Simulation summary

We ran RPBE on Mn₃O₄ (I4₁/amd) and found that its formation energy from the elements is -1.55 eV/atom. Experimentally, it has a formation enthalpy of -1387 kJ/mol (298 K).

When Ba4Cu3Ge20 (Pm-3n) is calculated with DFT (PBE), the formation energy from the elements is -0.29 eV/atom.

We ran HSEsol on EuKPSe₄ (P2₁/m) and found that its formation energy from the elements is -1.13 eV/atom.

When CdCsSe₃Tb (Cmcm) is calculated with rVV10, the formation energy from the elements is -1.36 eV/atom.